First-principles data

wurtzite ZnS, +1.5% biaxial strain parallel to (0001), zero out-of-plane strain | PET-OMAD-S (machine-learned potential) | E$_{strain}$ 4.586 meV/atom | average in-plane stress (tensile positive) 2.477 GPa
BN in Fmm2, +1% biaxial strain parallel to (010), zero out-of-plane strain | DFT-LDA | E$_{strain}$ 6.019 meV/atom | average in-plane stress (tensile positive) 10.72 GPa
zinc-blende InP, -2.4% [110] uniaxial strain | PET-MAD-S 1.6 (machine-learned potential) | E$_{strain}$ 4.240 meV/atom | applied uniaxial stress (σ > 0 for tension) -2.126 GPa
Pt$_2$Al$_3$ in P-3m1, +3% biaxial strain parallel to (0001) | MACE-MPA-0 (machine-learned potential) | E$_{strain}$ 22.12 meV/atom | average in-plane stress (tensile positive) 7.087 GPa
half-Heusler HfNiSn, +3.6% biaxial strain parallel to (001) | PET-OMAD-S (machine-learned potential) | E$_{strain}$ 36.68 meV/atom | average in-plane stress (tensile positive) 8.424 GPa
rock-salt CaS in Fm-3m, +1.6% biaxial strain in the (111) plane, other dimensions held | r2SCAN meta-GGA | E$_{strain}$ 4.962 meV/atom | average in-plane stress (tensile positive) 2.183 GPa
α-quartz SiO$_2$ in P3$_1$21, +1.2% biaxial strain parallel to (0001) | non-SCC DFTB (tight binding) | E$_{strain}$ 0.801 meV/atom | average in-plane stress (tensile positive) 0.859 GPa
rutile SnO$_2$ in P4$_2$/mnm, -3% biaxial strain parallel to (001) | PET-OMAD-S (machine-learned potential) | E$_{strain}$ 20.41 meV/atom | average in-plane stress (tensile positive) -9.266 GPa
fcc Ca in Fm-3m, -3% biaxial strain parallel to (001) | MEAM (force field) | E$_{strain}$ 5.275 meV/atom | average in-plane stress (tensile positive) -0.697 GPa
fluorite-type LuH$_2$, +0.75% biaxial strain parallel to (001) | PET-MAD-S 1.6 (machine-learned potential) | E$_{strain}$ 0.777 meV/atom | average in-plane stress (tensile positive) 1.612 GPa
B3 ZnO, +2% biaxial strain parallel to (001), zero out-of-plane strain | PET-OMAD-S+D3(BJ) (machine-learned potential) | E$_{strain}$ 8.677 meV/atom | average in-plane stress (tensile positive) 5.735 GPa
GaAlN2 in P3m1, +1% biaxial strain in the (0001) plane | DFT (PBEsol) | E$_{strain}$ 2.875 meV/atom | average in-plane stress (tensile positive) 4.295 GPa
rutile GeO$_2$ in P4$_2$/mnm, +1% biaxial strain parallel to (001) | PET-OMat-S (machine-learned potential) | E$_{strain}$ 1.773 meV/atom | average in-plane stress (tensile positive) 2.810 GPa
ordered Si$_{0.5}$Ge$_{0.25}$Sn$_{0.25}$ in P-4m2, -2% biaxial strain parallel to (001) | WC | E$_{strain}$ 7.716 meV/atom | average in-plane stress (tensile positive) -2.593 GPa
diamond (C), +0.8% biaxial strain parallel to (001) | RPBE | E$_{strain}$ 2.077 meV/atom | average in-plane stress (tensile positive) 8.757 GPa
ordered Mg$_{0.5}$Zn$_{0.5}$Te in P-4m2, +1% biaxial strain parallel to (001) | PET-OMAD-S (machine-learned potential) | E$_{strain}$ 0.850 meV/atom | average in-plane stress (tensile positive) 0.440 GPa